First-principles data

Crystal, Symmetry, Method, Result
K2NiTe2, "Immm, no. 71", r2SCAN+rVV10, D_calc 4.27 g/cm3; formation energy ΔEcp relative to the most competing phases 36 meV atom⁻¹; cohesive energy per atom 3.14 eV/atom
Tb4YN3, "R-3m, no. 166", r2SCAN, D_calc 8.09 g/cm3; formation energy ΔEcp relative to the most competing phases 46 meV atom⁻¹; N(EF) 0.35 per eV per atom
Hg3MoO6, "R-3, no. 148", r2SCAN+U, magnetic moment per atom 0.00 μB/atom
YAlS3, Ama2, r2SCAN+rVV10, D_calc 2.78 g/cm3; formation energy ΔEcp relative to the most competing phases 65 meV atom⁻¹; cohesive energy per atom 5.26 eV/atom
PbTeO3, P41, r2SCAN, shear modulus μ 19 GPa; modulus of elasticity in tension 46 GPa
CdBe3Se4, "Pmn21, no. 31", HSE06, formation energy from the elements -0.85 eV/atom
NdB2C, "R-3m, no. 166", r2SCAN, intrinsic resistivity at 300 K 34.9 uOhm cm
La2BiOF, "I-4m2, no. 119", r2SCAN, bulk elastic modulus 77 GPa
Ni3O4, "Cmmm, no. 65", r2SCAN+U, shear modulus μ 88.7 GPa; modulus of elasticity in tension 226 GPa
ZnTeSeO5, "Cc, no. 9", r2SCAN+rVV10, D_calc 5.40 g/cm3; formation energy ΔEcp relative to the most competing phases 49 meV atom⁻¹; cohesive energy per atom 3.76 eV/atom
ScHf3B2BiS, P3m1, r2SCAN, shear modulus μ 81 GPa; modulus of elasticity in tension 199 GPa
NaMo2O4(001) surface, "P-1, no. 2", r2SCAN, ionization potential 1.33 eV
AgHg2AlTe4(001) surface, "I-42m, no. 121", r2SCAN+rVV10, E_surf 0.24 J m⁻²
TiO2, "Pmmn, no. 59", TASK, calculated offset of the lowest direct gap above the band gap from the TASK meta-GGA 0.00 eV
ZnB2O4, I-4, HSE06, magnetic moment per atom 0.00 μB/atom
IrGaSi, "Aea2, no. 41", r2SCAN, D_calc 10.70 g/cm3; formation energy ΔEcp relative to the most competing phases -2 meV atom⁻¹; cohesive energy per atom 5.46 eV/atom